Computed values

With r2SCAN meta-GGA, we obtain for Mg on Hf's site near the interface of amorphous HfO2 on amorphous SiO2 (0.2 Å into the amorphous SiO2 from interface 2, at a site bonded to 7 O) (remark: one site in one model; shallow levels aren't counted; includes a wider rearrangement of the stack) a stable charge with the Fermi level at the VBM of amorphous HfO2 of 0.00 e and a stable charge with the Fermi level at the CBM of amorphous HfO2 of -2 e.